Computed values

Task: estimate the r2SCAN+rVV10 result for one Ga atom on substrate-free monolayer 1H-WS2 with an isolated O_S point defect in the top S sublayer (remark: not checked against measurements).
Answer: crossing barrier from the upper face to the lower face, with the landed adatom as initial state 5.77 eV and permeation barrier through the sheet from the lower side, relative to the adsorption site where the atom lands 5.38 eV